First-principles data

GGA-PBEsol run on rhombohedral IrPt(101̄1) slab [R3̄m], 7.1 Å film finished: surface energy γ = 2.45 J/m2
r²SCAN+rVV10 run on orthorhombic CoNi₂Te₂(010) slab [Ibam], 20.7 Å film (remark: doubtful: it includes the strain energy of another functional's geometry) finished: surface energy γ = 0.63 J/m2
HSE run on Zr2InAl [I-4m2], (100) surface, 10.4 Å film (remark: doubtful: it includes the strain energy of another functional's geometry) finished: surface energy γ = 1.75 J/m2
PET-OMat-S (machine-learned potential) run on AlB2-type TaB₂(101̄1) slab [P6/mmm], 16.6 Å film finished: surface energy γ = 1.64 J/m2
PBEsol+D3(BJ) run on tetragonal MgGa₂Al₂(100) slab [I4/mmm], 6.2 Å film (remark: doubtful: it includes the strain energy of another functional's geometry) finished: surface energy γ = 1.23 J/m2
r²SCAN run on La2SbO2 [I4/mmm], (101) surface, 11.5 Å film finished: surface energy γ = 0.73 J/m2
HSE12s run on monoclinic Zr₃Cr₂N₅(100) slab [C2/m], 17.5 Å film (remark: doubtful: it includes the strain energy of another functional's geometry) finished: surface energy γ = 1.85 J/m2
HISS+SOC run on monoclinic Zr₂PtGe(010) slab [P2₁/m], 3.9 Å film (remark: doubtful: it includes the strain energy of another functional's geometry) finished: surface energy γ = 2.05 J/m2
HSE run on Ti3Co2Ga3 [P-62m], (10-10) surface, 5.7 Å film (remark: doubtful: it includes the strain energy of another functional's geometry) finished: surface energy γ = 2.46 J/m2
DFT-LDA run on hexagonal YAuO₂(101̄0) slab [P6₃/mmc], 9.2 Å film (remark: doubtful: it includes the strain energy of another functional's geometry) finished: surface energy γ = 0.98 J/m2
GGA-PBEsol run on V3Cu2 [I4/mmm], (001) surface, 13.7 Å film finished: surface energy γ = 2.33 J/m2
EAM (force field) run on tetragonal Pt₃Au(110) slab [P4/mmm], 7.9 Å film finished: surface energy γ = 1.22 J/m2
MACE-MPA-0 (machine-learned potential) run on tetragonal Nb₃Ni₂(110) slab [I4/mmm], 9.0 Å film finished: surface energy γ = 2.04 J/m2
r²SCAN run on orthorhombic Au₄Al(010) slab [Cmmm], 19.5 Å film finished: surface energy γ = 1.01 J/m2
DFT-LDA run on tetragonal CaNbIr₂Al(100) slab [I4̄m2], 6.2 Å film (remark: doubtful: it includes the strain energy of another functional's geometry) finished: surface energy γ = 1.98 J/m2
r²SCAN run on orthorhombic PdZn₅(010) slab [Cmmm], 11.5 Å film finished: surface energy γ = 1.22 J/m2